When NpPuS3 (space group Pnma) is calculated with DFT (r2SCAN), the calculated band gap is 0.0 eV.